| Compound | Space group | System | Theory | Result |
|---|---|---|---|---|
| CNaNb2O2 | #194 | - | r2SCAN | net magnetic moment μ 0.00 μB/atom |
| (11-23) Cl6SnTi surface | #148 | - | r2SCAN+rVV10 | surface energy σ 0.24 J/m² |
| (001) AuCu2Ga8 surface | #123 | - | r2SCAN | WF 4.58 eV |
| stannite Cu2HgSiTe4 | I-42m | temperature: 300 | r2SCAN | lattice thermal conductivity κ_L in the c direction at 300 K from the phonon BTE with the r2SCAN functional 2.18 W/mK |